Calculated properties

## tetragonal ReSr₂NaO₆ (I4/m)
r²SCAN results
magnetic moment: 0.0 μB per atom